{"compound": "HfTi2In", "space_group": "P4/mmm", "system": "Zn substituting for In, 1 in 8", "method": "r2SCAN", "N(E) within ~0.4 eV of EF [states/eV per atom]": 1.087}
{"compound": "tetragonal HfTi2Ga2", "space_group": "P4/mbm", "system": "(100) surface, 10.8 Å thick film", "method": "r2SCAN", "N(E) within ~0.2 eV of EF [states/eV per atom]": 1.093}
{"compound": "monoclinic In2Ga6Se7S", "space_group": "Cm", "system": "atomically thin sheet, 2-layer-thick film", "method": "vdW-DF3-opt1", "remark": "doubtful", "E_vac − E_CBM [eV]": 4.36}
{"compound": "LaCu2", "system": "thin (110)-oriented layer, ~13 Å thick", "method": "HSE06", "electron work function [eV]": 3.06}
{"compound": "tetragonal Rb2AgAuH6", "space_group": "I4/mmm", "system": "(100) surface, 11.7 Å thick film", "method": "MS-PBEl", "calculated VBM–CBM gap [eV]": 2.83}
{"compound": "cubic SrTl", "space_group": "Pm-3m", "method": "r2SCAN+D3(BJ)", "N(E) within ~0.2 eV of EF [states/eV per atom]": 0.514, "mean magnitude of the group velocity on the Fermi surface [10⁵ m/s]": 8.768}
{"compound": "MnRh2S4", "space_group": "I41/amd", "system": "Ni substituting for Mn, 1 in 4", "method": "PBEsol+DMFT", "largest paramagnetic-state d-shell local moment at long times [μ_B]": 4.669, "largest equal-time local magnetic moment of any d shell [μ_B]": 4.708}
{"compound": "CaHf3N4", "space_group": "P63/mmc", "method": "HSE06", "N(E) within ~0.4 eV of EF [states/eV per atom]": 0.204}
{"compound": "monoclinic In3AlAs4", "space_group": "Cm", "system": "titanium substitutional on aluminum (Ti_Al) (site 2 of 2), 1 in every 6 substituted", "method": "HSE06", "energy of substitution [eV]": 0.26}
{"compound": "hexagonal Nb2CuZn3", "space_group": "P6_3/mmc", "system": "(10-10) surface, 13.0 Å thick film", "method": "r2SCAN", "average distance from each atom to its closest neighbor [Å]": 2.545, "slab thickness between the outermost nuclei [Å]": 11.87, "closest atom–atom distance [Å]": 2.438}
{"compound": "rhombohedral Zr3TaC2N2", "space_group": "R-3m", "method": "LDA", "N(E) within ~0.4 eV of EF [states/eV per atom]": 0.302}
{"compound": "rhombohedral Li2SrAg2P2", "space_group": "R-3m", "system": "(10-11) surface, 11.0 Å thick film", "method": "HSE06", "valence band maximum below the vacuum level [eV]": 3.72}